Computed values

hafnium oxide (HfO2) (space group Pca2_1), complex of a F-on-O substitution and a F-on-O substitution, charge +1, spin 1/2, on the O site with 3 Hf at a mean 2.10 Å and the O site with 3 Hf at a mean 2.10 Å, about C1 symmetry, nucleus: Hf with 7 O at 2.04 to 2.27 Å, 5.8 Å from the atom with the most spin | DD-PBE0 on HSE06 geometries (remark: hardly checked against measurements for such a metal; this charge is never the stable one; the electron may be partly the host's own; the orbital term is left out, and may be large; the isotropic part lacks core polarization) | A_iso(¹⁷⁷Hf): 14.4 MHz | ¹⁷⁷Hf dipolar HFC A_dip (A∥ = A_iso + 2A_dip): 0.42 MHz